Zn5S3Se2 (Cm), neutral S vacancy (site 3 of 3), 30-atom cell, from the pure elements
functional: DFT-r2SCAN
formation energy E_f: 4.1 eV

orthorhombic ordered Ge0.375Si0.625 (Pmm2), neutral Ge vacancy defect (site 3 of 3), 32-atom cell, Ge-rich growth conditions
functional: vdW-DF-C09
remark: doubtful: it includes the strain energy of another functional's geometry
formation energy E_f: 2.9 eV

Ge7Si5 (P3m1), neutral Ge vacancy (site 2 of 7), 48-atom cell, Ge-rich
functional: DFT-r2SCAN
remark: doubtful
formation energy E_f: 3.4 eV

C15 HfW2 (Fd-3m), neutral Hf vacancy defect, 24-atom cell, W-rich growth conditions
functional: DFT-PBE
formation energy E_f: 5.9 eV

2H-carborundum, neutral C antisite on the Si site, 36-atom cell, Si-rich growth conditions
functional: DFT-r2SCAN
remark: doubtful: it includes the strain energy of another functional's geometry
formation energy E_f: 4.6 eV

monoclinic ordered Ge0.5Si2.5N4 (Pm), neutral N vacancy defect (site 6 of 8), 28 atoms per supercell, pure elements as reference
functional: DFT-PBEsol
formation energy E_f: 5.6 eV

CdZnO2 (P3m1), neutral Cd vacancy (site 1 of 3), 36-atom cell, from the pure elements
functional: DFT-PBEsol
formation energy E_f: 4.8 eV

hexagonal In2MnFeO6 (P-6m2), neutral O vacancy defect (next to 3 Mn), 30 atoms per supercell, pure elements as reference
functional: DFT-PBE
formation energy E_f: 3.4 eV